Simulation summary

At the r²SCAN level, Sr3Zn2Al4 (C2/m) shows a wavelength of the reflectance dip of 440 nm and a reflectance R(λ_dip) of 51 %. At the r²SCAN level, La2AgAl4Si3 (No. 115) shows a 5d-projected electron count per La site in the occupied bands of 2.4, a band center ε_5d − EF of occupied La states of -2.63 eV, a 4f-projected electron count per La site in the occupied bands of 0.2, a band center ε_4f − EF of occupied La states of -1.57 eV, a 4d-projected electron count per Ag site in the occupied bands of 9.7 and a band center ε_4d − EF of occupied Ag states of -6.03 eV. According to r²SCAN, Ba5Al5Si (No. 187) has a resistivity × MFP, worst axis of 63.8 ×10⁻¹⁶ Ω m². According to HSE, LiV3O8 (P21/m) has a theoretical smallest direct band-gap energy Eg,dir of 3.33 eV and a theoretical band gap with SOC of 2.97 eV. According to r²SCAN, the 119Sn Mössbauer spectrum of Ti2Pt2SnGe (Pm) has an average isomer shift relative to CaSnO3 or SnO2 of 1.46 mm/s. At the r²SCAN level, PtAl4Ge (No. 123) shows an intraband plasma frequency of 4.01 eV, a root mean square (RMS) electron velocity on the Fermi surface of 7.84 ×10⁵ m/s, a figure of merit ρ0λ of 26.4 ×10⁻¹⁶ Ω m², a minimum plasma frequency of 3.91 eV, a maximum Drude plasma frequency of 4.06 eV and a ρλ product along the best axis of 25.4 ×10⁻¹⁶ Ω m². At the r²SCAN+U level, Ni2MnIrO8 (No. 65) shows an unscreened Drude plasma energy of 2.14 eV, a lowest principal unscreened plasma frequency of 1.79 eV, a position of the lowest plasmon resonance of 7.87 eV, an absorptance averaged over the solar spectrum in the opaque limit of 62 %, a fraction of daylight transmitted by a 10-nm-thick film of 49 % and a bandwidth of hyperbolic dispersion of 0.00 eV. At the r²SCAN level, TaCo2Pd (P4/mmm) shows a tantalum electric field gradient (Vzz) of 0.69 ×10²¹ V/m², a η of the EFG at Ta of 0.00, a Ta quadrupolar coupling constant CQ (absolute value) of 52.8 MHz, a highest NQR transition frequency for Ta of 11.3 MHz, a cobalt electric field gradient (Vzz) of -0.57 ×10²¹ V/m² and a η of the EFG at Co of 0.63. At the r²SCAN level, La3Ru2Zn9 (No. 71) shows an ε″ (interband, 0.5 eV) of 91, an ε″ (interband, 0.75 eV) of 62, an ε″ (interband, 1 eV) of 48, an ε″ (interband, 1.25 eV) of 37, an ε″ (interband, 1.5 eV) of 29 and an ε″ (interband, 2 eV) of 20. At the r²SCAN level, Ta14VW (No. 65) shows a D(EF) of 1.05 per eV per atom. According to r²SCAN, HfTi2Sn (No. 123) has a ΔHf of -0.29 eV per atom. According to r²SCAN, K2FeC4O4 (No. 70) has a carbon electric field gradient (Vzz) of -5.62 ×10²¹ V/m², a η of the EFG at C of 0.12, an oxygen electric field gradient (Vzz) of 2.70 ×10²¹ V/m², a η of the EFG at O of 0.31, an O quadrupolar coupling constant CQ (absolute value) of 1.67 MHz and a highest NQR transition frequency for O of 0.493 MHz. According to r²SCAN+U+rVV10, KNaWBr6 (No. 163) has a me* (DOS) of 1.1 mₑ, a Nc at 300 K of 3.1e+19 per cm³, an energy separation to the next conduction band of the same spin of 0.00 eV, an energy distance to the bottom of the conduction band of opposite spin of 1.12 eV, a hole mass of 2.7 mₑ and a hole DOS effective mass of 2.9 mₑ. At the r²SCAN+rVV10 level, SnSe (No. 160) shows an average Bader volume of Sn of 23.8 Å^3 and an average Bader volume of Se of 30.2 Å^3. At the r²SCAN level, Sr2Zn2In (C2/c) shows a volume of 27.6 A^3/atom. At the r²SCAN level, FeSn2Te2F2 (No. 115) shows a ΔHf of -0.95 eV per atom. According to r²SCAN, Cs2Mg(H2P2O7)2·2H2O (No. 2) has a bulk modulus K of 25 GPa. According to r²SCAN+rVV10 shifted to the HSE06 gap, Sr3Bi2Te2S4 (No. 166) has a n(0) of 3.00, an electronic contribution to the dielectric constant of 8.99, a n at 589 nm of 3.68, a static electronic birefringence of 0.154, an optical birefringence at 589 nm of 0.477 and a threshold energy for direct absorption of 1 per micrometer of 1.91 eV. At the r²SCAN level, ScMg2Zn3 (No. 123) shows a perceptual lightness L* of 83, a color coordinate a* of 0.00, a CIELAB b* (+ yellow, − blue) of 1 and a C* (CIELAB color) of 1. At the r²SCAN level, ZnAl2Se4 (No. 111) shows a ΔE_hull of 10 meV/atom, a cohesive energy Ec of 3.66 eV per atom and a mass density of 4.31 g/cm3. In the lab, ZnAl2Se4 (chalcopyrite type, I-4) shows a density of 4.37 g/cm³. According to r²SCAN, Mn3RhS6 (No. 148) (remark: metallic, and in good metals electrons carry most of the heat) has a ratio of bulk to shear moduli (K/G) of 2.02, a longitudinal sound velocity of 5.00 km s⁻¹, a transverse sound velocity of 2.73 km s⁻¹, an average elastic wave velocity vm of 3.04 km s⁻¹, a Debye temperature θD of 349 K and a theoretical minimum κL of 0.86 W/m·K. According to r²SCAN, Ca2NiRh3Si4 (No. 115) has an intraband plasma frequency of 3.93 eV, a root mean square (RMS) electron velocity on the Fermi surface of 4.08 ×10⁵ m/s, a figure of merit ρ0λ of 14.1 ×10⁻¹⁶ Ω m², a minimum plasma frequency of 2.33 eV, a maximum Drude plasma frequency of 4.53 eV and a ρλ product along the best axis of 10.8 ×10⁻¹⁶ Ω m². At the r²SCAN level, Hf3Pd12Al (No. 123) shows an average Bader charge of Hf of 1.84 e, an average Bader charge of Pd of -0.59 e and an average Bader charge of Al of 1.60 e. According to r²SCAN, Pt9Zn2Sb (P4/mmm) has an ε″ (interband, 3 eV) of 19 and an ε″ (interband, 5 eV) of 7.2. At the r²SCAN level, Sc3InCN (No. 164) shows a 3d-projected electron count per Sc site in the occupied bands of 1.6, a band center ε_3d − EF of occupied Sc states of -2.15 eV, a 5s-projected electron count per In site in the occupied bands of 1.2, a band center ε_5s − EF of occupied In states of -4.97 eV, a 5p-projected electron count per In site in the occupied bands of 2.3 and a band center ε_5p − EF of occupied In states of -2.09 eV. According to r²SCAN with spin–orbit coupling, SrMn2CrF8 (No. 65) has a magnetocrystalline anisotropy K of 0.38 MJ/m³ and a magnetic anisotropy energy (MAE) of 0.14 meV per magnetic atom. At the r²SCAN level, V2IrC (No. 160) shows a perceptual lightness L* of 84, a color coordinate a* of 2, a CIELAB b* (+ yellow, − blue) of 0.00 and a C* (CIELAB color) of 2. At the r²SCAN level, Tm5Re2O12 (C2/m) shows an electron effective mass along the b axis of 0.39 mₑ, a me* (7° from [001]) of 2.1 mₑ and an electron effective mass at 7° from the normal to the bc plane of 3.4 mₑ. According to r²SCAN shifted to the HSE06 gap, RbMn(CN)3 (No. 14) has a theoretical absorption onset relative to the band gap of 0.18 eV, a threshold energy for direct absorption of 10 per micrometer of 2.33 eV, an α_direct at λ = 589 nm of 0.00 per μm and a maximum theoretical PV efficiency for a 0.5-micrometer-thick absorber (direct absorption only) of 13.7 %. At the r²SCAN+rVV10 level, AgCdGaTe3 (No. 8) shows a silver electric field gradient (Vzz) of 2.89 ×10²¹ V/m², a η of the EFG at Ag of 0.13, a cadmium electric field gradient (Vzz) of -2.28 ×10²¹ V/m², a η of the EFG at Cd of 0.49, a gallium electric field gradient (Vzz) of -4.38 ×10²¹ V/m² and a η of the EFG at Ga of 0.35. At the r²SCAN level, Ca4AgAl (No. 123) shows a real relative permittivity (n² − k²) at 633 nm of -9.1 and a dielectric loss factor ε″ at 633 nm wavelength of 6.4. At the r²SCAN level, RbReF6 (No. 166) shows a 300 K effective density of valence-band states NV of 8.6e+20 per cm³ and a spacing between the uppermost valence band and the next one of like spin of 0.00 eV.